Calculated properties

r2SCAN+rVV10 shifted to the HSE06 gap predicts that TiICl₃ [P2₁/m, no. 11] has a RI (long-wavelength limit) of 1.96, an electronic dielectric constant of 3.84, a refractive index n (λ = 589 nm) of 2.08, a double refraction at long wavelengths of 0.224, a double refraction for 589 nm light of 0.344 and an Abbe's number of 8.5.

DFT-r2SCAN predicts that Dy₃Cu₄Si₄ [Immm, no. 71] has an ε2^inter(3 eV) of 17 and an ε2^inter(5 eV) of 10.

r2SCAN+SOC predicts that Ag₃SbBr₂F₆ [C2/m, no. 12] has a bandgap (r2SCAN, SOC included) of 1.82 eV.

DFT-r2SCAN gives Y₂Pt₃AgSn₄ [P-4m2, no. 115] a DOS(EF) (with SOC) of 0.37 per eV per atom.